Computed values

Formula	Space group	System	Method	Remark	Result	measured
C1 N1 Ru1 Ta1	P4/mmm	constrained to the TaNbCN lattice	GGA-PBE	-	electronic DOS in a window of about ±0.2 eV centered on the Fermi energy 0.735 states/eV per atom; Fermi-surface average of v$_F$ 3.549 10⁵ m/s	-
AgCuS (silver copper sulfide)	Cmcm	-1.2% (010) biaxial strain	DFT-LDA	doubtful: it relaxed to a cell whose proportions differ from the given one's by over 8%	E(ε) − E(0) 1.325 meV per atom; average in-plane stress (tensile positive) -1.120 GPa	-
beta-platinum dioxide	-	+1.2% (001) biaxial strain	r²SCAN	without LO-TO splitting	highest phonon wavenumber at q = 0 (without LO–TO splitting) 690 cm⁻¹	unstrained PtO2 (α, P-3m1): highest zone-centre phonon = 560 cm⁻¹ (Eg, highest of Raman-active modes only, Raman scattering)
ordered W$_{0.5}$Mo$_{0.5}$Se$_{0.5}$Te$_{1.5}$	Pm	+2% (001) biaxial strain	DFT-LDA	-	theoretical band gap 0.0 eV	-
layered LiMoO$_2$	R$\bar{3}$m	-	DFT-LDA	doubtful: it includes the strain energy of another functional's geometry	formation energy -2.2 eV atom⁻¹	-
ordered Mg$_{0.5}$Cd$_{0.5}$S	R$\bar{3}$m	uniaxial strain ε = -2.4% along [11$\bar{2}$0]	PBE+D4	-	atomic volume 19 Å3/atom	-
Ga1 Sb1 Se3	-	two-dimensional structure	GGA-PBEsol	doubtful	ionization potential (IP) 5.0 eV	-
ordered PbTe$_{0.5}$Se$_{0.5}$	Pmc2$_1$	-	rev-vdW-DF2	-	atomic volume 34 Å3/atom	-